Simulation summary

According to r2SCAN+rVV10, one CO molecule in p-OSG (SiCOH) with 2 CH3 per 3 Si (cell composition Si₂₇C₁₈O₄₅H₅₄) (transition-state structure in one cell's limiting constriction, whose centre lies 3.24 Å from the nearest atom of the undistorted network, shortest contact 2.95 Å from guest C to host H) (remark: the glass is a bond-switching model; what the saddle joins is unconfirmed; a lower path may be missing; the top is approximate, as no saddle converged) has an atoms-in-molecules (AIM) net molecular charge of 0.00 e, a bond distance within the molecule of 1.135 Å, a max. atomic displ. (host atoms) of 0.12 Å and a ΔE_strain of the amorphous host of 0.00 eV. At the harmonic transition-state theory on RPBE//rev-vdW-DF2 level, the elementary step CHCCHCHCC* + * → CCHCHCC* + CH* on Ru(101̄1) shows a log10 kf(200 °C) in s⁻¹ of 4.6, a log10 kf(300 °C) in s⁻¹ of 6.2, a log10 kf(400 °C) in s⁻¹ of 7.3 and a log₁₀(k_−1/s⁻¹), reverse step, per site with θ = 1 for each reacting adsorbate, T = 300 °C of -0.3. At the rev-vdW-DF2 level, the Cu_W defect 5.1 Å beneath the Si-terminated surface of tetragonal WSi₂(112) shows a Δz of Cu from the topmost clean-surface atoms (positive outward) of -5.15 Å, an off-site relaxation distance of copper of 0.04 Å, a distance between Cu and the closest Si atom of 2.58 Å, a Bader charge on Cu of -0.01 e and a largest atomic displacement in the host lattice of 0.12 Å. According to PBEsol, the band of the Ge-Si stretch of SiH2 bonded to Ge and Si (mixed with the motion of the slab's own bonds; one mode per cell) at the reacting site after the step Si2H6(g) → Si2H5* + H* (at the two atoms of one dimer (bare Si and bare Ge)) on silicon (001) (clean, 2x1 reconstruction) (cell area 2.4 nm²) (remark: the product may have lower forms) has a harm. freq. of 327 cm^-1. According to PBEsol (partly with r2SCAN force constants) + T-matrix and Boltzmann transport, As on Hf's site in monoclinic HfO2 (P21/c) (charge -1, no free-carrier scattering, 1e20 defects/cm³) (remark: the same calculation in r2SCAN missed its lab check on dopants that give free carriers; the host's anharmonic force constants fit less well than usual) has an avg. phonon-defect scattering rate (ΔM only, f = 1.5 THz) of 0.39 ns⁻¹, an avg. phonon-defect scattering rate (ΔM only, f = 2 THz) of 1.3 ns⁻¹, an avg. phonon-defect scattering rate (ΔM only, f = 3 THz) of 7.9 ns⁻¹, an avg. phonon-defect scattering rate (ΔM only, f = 4 THz) of 30 ns⁻¹, an avg. phonon-defect scattering rate (ΔM only, f = 6 THz) of 45 ns⁻¹ and an avg. phonon-defect scattering rate (ΔM only, f = 8 THz) of 50 ns⁻¹. According to r2SCAN, the Ti-P pair (Ti on Al's site and P on Al's site) in Al (Fm-3m) (108-site supercell) has a d(Ti–P) in the lowest-energy structure found of 2.57 Å. At the rev-vdW-DF2//r2SCAN+rVV10 level, the reaction Al(acac)2* + Hacac(g) → Al(acac)3* + H* (on O) at a top Al atom (originally bonded to 3 O) on pristine α-Al₂O₃(0001) (1.37 nm² surface cell) (remark: not checked against measurements; a state may be metastable; crowded by its periodic images) shows a reaction energy of the ligand uptake step of -1.81 eV. At the r2SCAN+rVV10 level, a Hf atom (in C6H17HfN2O2; bonded to 2 N and 2 O, and to 2 O of the surface) of the adsorbed product of the step O-Hf(NEtMe)3* + H2O2 → O-Hf(NEtMe)2(OOH)* + HNEtMe (earlier: Hf(NEtMe)4 binds at O-H and loses NEtMe as HNEtMe) on α-cristobalite SiO₂(101) slab with single (Q3) silanols at a coverage of 4.9 nm⁻² (adsorbed at an areal density of 0.61/nm²) (remark: the product may have lower forms) shows a Δz above the uppermost heavy atom of the adsorbate-free surface of 1.3 Å. According to RPBE//rev-vdW-DF2, the splitting of surface-bound NO into surface-bound N and O atoms on (101̄1)-oriented, Si-terminated hexagonal MoSi₂ has a forward barrier Ea,fwd, referenced to the adsorbed reactant of 0.09 eV. At the scalar-relativistic LDA level, a free pair of neutral phosphorus and indium atoms (lowest electronic state obtained, classical binary collision, repulsive part of the potential only, energy in the centre-of-mass frame) (remark: not checked against measurements) shows a transport cross section at 100 eV of 3.82 Å², a transport cross section at 300 eV of 2.35 Å², a transport cross section at 1000 eV of 1.24 Å² and a transport cross section at 3000 eV of 0.598 Å². At the HSE06 ΔSCF on r2SCAN geometries level, an O atom (neighbours Ga at 1.92 Å (which has 4 O), In at 2.15 Å (5 O), Ga at 2.18 Å (5 O), In at 2.19 Å (5 O); 2.5 Å from the defect) at an O vacancy (charge +2; the missing O was bonded to 1 In and 2 Ga; nearest metals In at 2.2 Å, Ga at 2.7 Å, Ga at 2.8 Å, In at 3.3 Å and Ga at 3.5 Å) in amorphous In-Ga-Zn oxide (In:Ga:Zn = 1:4:1) (remark: not checked against measurements; a learned potential made the glass; without the cell's charged background, about 0.2 eV higher per unit of positive charge) shows an O 1s binding energy relative to the average for oxygen in the defect-free film of 0.12 eV. At the HSE06 ΔSCF on r2SCAN+rVV10 geometries level, an O atom (in Cl3HOTa; bonded to H and Ta) of the adsorbed product of the step O-TaCl4* + H2O → O-TaCl3(OH)* + HCl (earlier: TaCl5 binds at O-H and loses Cl as HCl) on amorphous InGaZnO₄ with 6.9 OH groups/nm² (adsorbed at an areal density of 0.86/nm²) (remark: its lab check passed, but had no case like this; one small patch, and a learned potential made the glass; the surface is metastable, as it has a lower form; the product may have lower forms) shows an O 1s core ionization energy (relative to the vacuum level of the surface with no adsorbate, calibrated using one experimental peak) of 537.03 eV and a XPS chemical shift of O 1s from the substrate component of 2.49 eV. At the transition-state theory on rev-vdW-DF2//r2SCAN+rVV10 level, the reaction Ge2H6(g) + H* → GeH3* + GeH4(g) (exchange with a surface group; the molecule's Ge atom gives one of its own H atoms to the leaving group, and takes the surface's) at a surface Si atom on H-terminated Si₀.₅Ge₀.₅(001)-(2×1), pseudomorphically strained to Si (−2.0%) (2.36 nm² surface cell) (remark: not checked against measurements; a lower path may exist; one random arrangement of the alloy) shows a log₁₀ of the first-order rate constant for reaction from the adsorbed state, in s⁻¹, at 800 °C of 5.8. According to PBE0-D3(BJ)//ωB97X-D3(BJ), gaseous RhCp(CO)(OH2) (name: aqua(carbonyl)(cyclopentadienyl)rhodium) (remark: not checked against measurements) has an IP_vert of 6.52 eV, a first adiabatic ionization energy of 6.23 eV, an electron affinity (vertical) of 0.26 eV and an adiabatic electron affinity (AEA) with the anion as a loose complex of fragments of 1.27 eV. According to r2SCAN, a Zn atom (bonded to 4 O; 3.38 Å from the defect) at an O vacancy holding one H (charge -1; as H on metal; the missing O was bonded to 3 In and 1 Ga; nearest metals Ga at 1.6 Å, In at 2.2 Å, In at 2.4 Å, In at 2.5 Å and Ga at 3.4 Å) in amorphous In-Ga-Zn oxide (In:Ga:Zn = 2:1:2) (remark: such values missed their lab check; a learned potential made the glass; the structure isn't a minimum in HSE06; it may ionize in a larger cell; metals trap two of the electrons, and in HSE06 such forms are almost never as stable as charge +1; the sign means little, as η is near 1) has a C_Q(⁶⁷Zn) of -18.3 MHz and a ηQ of 0.91. According to ωB97X-D3(BJ), gaseous RuOF2 (name: difluorooxoruthenium) has a Ru partial atomic charge (Hirshfeld) of 0.74 e, an O partial atomic charge (Hirshfeld) of -0.20 e and a partial charge per F atom (Hirshfeld) of -0.27 e. At the ωB97M-V//ωB97X-D3(BJ) level, the unimolecular decomposition GeH₂FCl⁻ → Cl + GeH₂F⁻ in vacuum (remark: not checked against measurements) shows a dissociation energy at 0 K of 2.77 eV. According to HSE06, N on O's site in amorphous In-Zn oxide (In:Zn = 5:1) (at an O site originally bonded to Zn at 1.87 Å, Zn at 1.91 Å, In at 2.03 Å) (remark: a learned potential made the glass; not checked against measurements, and a related check on crystals missed; a single hole may be bound too weakly; one site in one model) has an effective U parameter (correlation energy) of 0.19 eV. At the binary-encounter-Bethe (BEB) theory on Hartree-Fock orbitals with an ωB97M-V threshold level, gaseous ZrCpMe3 (name: (cyclopentadienyl)trimethylzirconium) (remark: not checked against measurements; Hartree-Fock's electronic state may differ from DFT's) shows a σ_max (total electron-impact ionization) of 24.3 Å² and an E(σ_max) for electron-impact ionization of 72 eV. According to LAK on r2SCAN geometries, an O atom (bonded to 4 In; 2.82 Å from the defect) at interstitial H (charge -1; as H on metal; nearest metals In at 1.8 Å, Ga at 2.3 Å, Ga at 2.9 Å, In at 3.0 Å and Ga at 3.2 Å) in amorphous In-Ga oxide (In:Ga = 1:1) (remark: such values missed their lab check; a learned potential made the glass; usually not the lowest form at this charge; the sign means little, as η is near 1) has a ¹⁷O C_Q of -2.30 MHz. At the PBE0-D3(BJ)/SMD//B3LYP-D4 level, the aqueous cleavage of the Si-O bond of Si(C2H5)(OH)2-OSiH3 (a cluster model of a low-k film or a silane's monolayer) by OH⁻ (3 extra explicit H2O, [etchant] = 1 M, associative pathway) (remark: this method missed its lab check) shows a Δ‡G at 25 °C (greatest increase from the reactants or any preceding local minimum) of 73.4 kJ mol⁻¹ and a log10 of the per-bond transition state theory rate in s⁻¹ at 25 °C in 1 M etchant of -0.1. According to HSE06, the As interstitial (Asᵢ) in monoclinic ZrO₂ (P2₁/c, no. 14) (remark: a lower state may be missing; this method missed its lab check) has a highest stable charge q of 5 e and a lowest thermodynamically stable charge state of -3 e. At the transition-state theory on ωB97M-V//r2SCAN+rVV10 level, the reaction Mo(CO)6 → MoC6O6(NH2)* (in which the surface's Si-N bond parts, with what it took from the surface in brackets) at a full inhibitor layer of butanoic acid (bound by nPrCOOH + NH2* → C4H7O2* + NH3; 4.3 per nm²) on amorphous Si3N4 with 4.3 NH2 and 4.3 NH per nm² (1.16 nm² cell, gas at 10 Pa) (remark: not checked against measurements; an unconfirmed saddle; its edge-sharing tetrahedra may be unusually reactive; one patch of a glass that a learned potential made; the product can fall back, so it assumes a further step that takes 1 s; the slab has a lower form; with estimated vibrations) shows a log10 of the net turnover frequency in s⁻¹ at 150 °C, neglecting competing reactions of -24.4, a log10 of the net turnover frequency in s⁻¹ at 250 °C, neglecting competing reactions of -20.8 and a log10 of the net turnover frequency in s⁻¹ at 350 °C, neglecting competing reactions of -19.5. According to B2GP-PLYP-D3(BJ)//ωB97X-D3(BJ), the gas-phase dissociative electron attachment e⁻ + TaCl2(OEt) → TaCl2⁻ + OEt (remark: not checked against measurements; a ground state's spin is unsure; a structure keeps a stray imaginary mode) has a thermodynamic threshold (T = 0 K) of 3.65 eV. According to scalar-relativistic CCSD(T), a free pair of neutral xenon and lead atoms (lowest-energy state found, with respect to the isolated atoms) (remark: not checked against measurements) has a V(r = 0.45 Å) of 6581.6 eV, a V(r = 0.5 Å) of 4800.2 eV, a V(r = 0.6 Å) of 2705.5 eV, a V(r = 0.7 Å) of 1585.8 eV, a V(r = 0.8 Å) of 979.1 eV and a V(r = 0.9 Å) of 621.0 eV. According to RPBE + Boltzmann transport, B2 NiAl (Pm-3m) (remark: the same calculation in r2SCAN missed its lab check) has a phonon contribution to the electrical resistivity at 295 K of 6.00 μΩ cm, a phonon contribution to the electrical resistivity at 373 K of 7.80 μΩ cm and a phonon contribution to the electrical resistivity at 673 K of 14.4 μΩ cm. At the LAK on r2SCAN geometries level, an O atom (bonded to 2 In and 2 Zn at 1.99 to 2.17 Å) in a-In–Ga–Zn–O with cation ratio In:Ga:Zn = 3:1:1 (undefected host, quenched structure no. 3) (remark: such values missed their lab check; a learned potential made the glass) shows a ¹⁷O C_Q of 2.82 MHz. According to ωB97X-D3(BJ), gaseous SiOF⁻ (singlet, anion of: fluorooxosilicon) has an E_ZPE of 0.133 eV. According to RPBE//rev-vdW-DF2, splitting of Ti(HI)(NH)I₂* into Ti(NH)I₂* + HI* on the mixed nitrogen/titanium-terminated TiN(100) surface (remark: this method puts whole depositions too far uphill) has a ΔEr (each adsorbed species calculated separately) of -0.18 eV. At the ωB97M-V/SMD//B3LYP-D4 level, the third intermediate in the aqueous oxidation of the Ge-Si bond of GeH2(SiH3)-SiH3 (a cluster model of SiGe) by H2O2 with F⁻ (3 further explicit waters, etchant at 1 mol/L, its parts already together, multistep oxidation; at this point: with the bond broken and nothing in its place) shows a net atomic charge of the germanium centre from intrinsic atomic orbitals of -0.45 e and an IAO partial charge of the leaving silicon atom of 1.06 e. At the ωB97M-V//ωB97X-D3(BJ) level, gaseous HfF(NH3)⁻ (anion of: amminefluorohafnium) (remark: a ground state's spin is unsure; more diffuse functions might bind the anion more) shows a ground-state multiplicity of 3. At the PBEsol level, (224̄5)[11̄00] symmetric tilt grain boundary in hcp Hf (remark: the same calculation in r2SCAN missed its lab check; may depend on the cell's size; the boundary is a wide layer) shows a grain boundary energy of 0.867 J/m^2.